Computed values

third transition state in the aqueous cleavage of the In-O bond of In(OH)2(H2O)-OIn(OH)2(H2O) (a cluster model of In2O3) by acetic acid, 3 further explicit waters, etchant at 1 mol/L, a path on which the metal first binds the new group; at this point: In-O breaks
functional: ωB97M-V/SMD//B3LYP-D4
bond order (Wiberg) of the In–O linkage to the departing fragment: 0.09
intrinsic atomic orbital (IAO) charge on the In center: 1.53 e
q_IAO(leaving O): -0.91 e

wurtzite-phase Al₀.₇₅Y₀.₂₅N (0001) layer between two grounded Zr-terminated ZrN (111) contacts, film thickness 8 cation planes, less abundant cation ordered in zigzag chains, rock-salt-structured ZrN strained in-plane to match the film, atomically sharp interfaces, single-domain state
functional: r²SCAN+rVV10
remark: not checked against measurements; carriers spilled into the film in r2SCAN+rVV10, so barriers and fields reflect a pinned band edge, not the interface
ratio of the out-of-plane polarization in the middle of the film to that of the bulk: 105 %

ZnEt2 adsorbed on bare rutile GeO2(110), associative (non-dissociative) adsorption at 0.93 nm⁻²
functional: r²SCAN+rVV10
remark: at best metastable, as a reacted form is lower in r2SCAN+rVV10
length of the shortest adsorbate-to-surface Zn-O bond: 2.15 Å
largest Δr(Zn–C) upon adsorption: 0.052 Å
largest Δr(C–H) upon adsorption: 0.040 Å
largest C-C bond length change, adsorbed minus free molecule: -0.013 Å

attack of aqueous F⁻, accompanied by NH₄⁺, on SiO₂ (modeled by the Si(OSiH₃)₃-OH cluster) with rupture of the Si–O bond, 3 extra explicit H2O, [preassociated etchant] = 1 M, associative mechanism
functional: ωB97M-V/SMD//B3LYP-D4
remark: this method missed its lab check
ΔG(separated reactants → intermediate adduct) at 25 °C: 24.6 kJ mol⁻¹
Gibbs free energy ΔG at 25 °C of the second transition state, in which the Si–O bond breaks and H is transferred, referenced to infinitely separated reactants: 58.0 kJ mol⁻¹
ΔG of the product complex vs. separated reactants (25 °C): 42.3 kJ mol⁻¹